Calculated properties

Crystal, Space group, Method, Result
AuF, I41/amd, r²SCAN, energy separation between the two highest valence bands 0.00 eV
LaMgPtZn2, Imm2, r²SCAN, small-sphere absorption in water over the 400–700 nm range 23 μm²/μm³; small-sphere absorption in water over the 700–1350 nm range 4.2 μm²/μm³
Sc2RhPt, P4/mmm, r²SCAN, L* value 75; color coordinate a* 8; b* coordinate in CIELAB colour space 30; colour coordinate C* (CIELAB) 31
Y3Cu8Zn, R3m, r²SCAN, bulk elastic modulus 100 GPa